Calculated properties

alpha-Al2O3 (R-3c), Ca on Al's site next to a vacancy of O, charge +2, spin 1/2, about C1 symmetry, nucleus: Ca with 8 O at 2.10 to 2.79 Å, part of the defect, 2.78 Å from the atom with the most spin
functional: r2SCAN on HSE06 geometries
remark: the isotropic part lacks core polarization
a_iso for calcium-43: 2.42 MHz
anisotropic ⁴³Ca hyperfine constant b (A∥ = a + 2b): -0.19 MHz